According to HSE06, Mg-doped wurtzite GaN with 12.5% cation substitution and compensating N vacancies on 4.17% of N sites (zero stress, single Ga42Mg6N46 SQS, monodomain state) (remark: not checked against measurements) has an e33 of 1.00 C/m², an e31 of -0.46 C/m², an e15 of -0.32 C/m² and a piezoelectric modulus e31,f of a laterally clamped film of -0.75 C/m².
According to r2SCAN, an In atom (bonded to 5 O at 2.08 to 2.31 Å) in amorphous oxide of In and Ga in the atomic ratio 1:1 (melt-quench model no. 2, without defects) (remark: such values missed their lab check, which had only other elements; a learned potential made the glass) has a quadrupole coupling constant C_Q of ¹¹⁵In of -159 MHz and an EFG asymmetry parameter η of 0.52.